According to PBEsol on r2SCAN+rVV10 geometries, a polar o-phase (Pca21) HfO2 (111) film with 8 layers of metal ions and vacuum on both sides (polar c axis, 4 O replaced with F (2 F per O) on each face of a 45 Å² surface cell) (remark: not checked against measurements; includes the effect of the field from its faces' net charge) has a surface excess energy per unit area, averaged over the top and bottom surfaces and referenced to the crystal and free HF and H2O at 0 K of -0.660 J/m², an energy with respect to the bulk monoclinic (P21/c) phase and isolated HF and H2O molecules at 0 K of -55.7 meV per cation and an energy of the exchange reaction between the bare film and HF, evolving H2O, per O replaced by 2 F (negative if exothermic) of -1.537 eV.
According to PBEsol on r2SCAN+rVV10 geometries, a free-standing (001) slab of nonpolar orthorhombic (Pbcn) ZrO2 with 2 cation layers (indices defined for lattice constants 5.0, 5.6, 5.2 Å, nothing adsorbed) (remark: not checked against measurements; the Pbcn crystal isn't quite a minimum; the film left that phase as it relaxed, and what it became depends on the search) has a surface excess energy per unit area relative to the parent crystal, averaged over both sides of 1.168 J/m², an energy difference E − E_m (m: bulk monoclinic P21/c phase) of 1188.6 meV per cation and an absolute vacuum-level difference between the two surfaces of 0.00 eV.
According to PBEsol in Quantum ESPRESSO on r2SCAN+rVV10 geometries, a polar o-phase (Pca21) Hf0.5Zr0.5O2 (101) film with 8 layers of metal ions and vacuum on both sides (polar axis c, Hf and Zr in alternate planes, at -3% biaxial strain, bare, faces named by its polarization as cut) (remark: not checked against measurements; the film left that phase as it relaxed, and what it became depends on the search) has a surface excess energy per unit area, averaged over both sides and referenced to the equally strained crystal of 1.762 J/m².